First-principles data

According to RPBE on rescaled r2SCAN geometries, the V_Co–Cl complex in CoSi (space group P213, No. 198) (remark: not checked against measurements; the small cell strains the interstitial, raising its energy) has a log10 of the vacancies per host atom needed to trap half of the Cl (100 °C) of -47.8, a log10 of the vacancies per host atom needed to trap half of the Cl (400 °C) of -26.9 and a log10 of the vacancies per host atom needed to trap half of the Cl (800 °C) of -17.2.

According to r2SCAN, the V_Ti–Cl complex in TiSi2 (space group Cmcm, No. 63) (remark: not checked against measurements) has a log10 of the vacancies per host atom needed to trap half of the Cl (100 °C) of -40.6, a log10 of the vacancies per host atom needed to trap half of the Cl (400 °C) of -23.0 and a log10 of the vacancies per host atom needed to trap half of the Cl (800 °C) of -14.8.

At the r2SCAN+rVV10 on rescaled r2SCAN geometries level, the V_Nb–Cl complex in NbN (space group P-6m2, No. 187) (remark: not checked against measurements; the small cell strains the interstitial, raising its energy) shows a log10 of the vacancies per host atom needed to trap half of the Cl (100 °C) of -69.3, a log10 of the vacancies per host atom needed to trap half of the Cl (400 °C) of -38.6 and a log10 of the vacancies per host atom needed to trap half of the Cl (800 °C) of -24.4.

At the r2SCAN+rVV10 on rescaled r2SCAN geometries level, the V_C–Cl complex in NbC (space group Fm-3m, No. 225) (remark: not checked against measurements; the small cell strains the interstitial, raising its energy) shows a log10 of the vacancies per host atom needed to trap half of the Cl (100 °C) of -67.0, a log10 of the vacancies per host atom needed to trap half of the Cl (400 °C) of -36.5 and a log10 of the vacancies per host atom needed to trap half of the Cl (800 °C) of -22.3.

At the r2SCAN+rVV10 on rescaled r2SCAN geometries level, the V_N–Cl complex in MoN (space group Pnma, No. 62) (remark: not checked against measurements; the small cell strains the interstitial, raising its energy) shows a log10 of the vacancies per host atom needed to trap half of the Cl (100 °C) of -58.5, a log10 of the vacancies per host atom needed to trap half of the Cl (400 °C) of -32.4 and a log10 of the vacancies per host atom needed to trap half of the Cl (800 °C) of -20.3.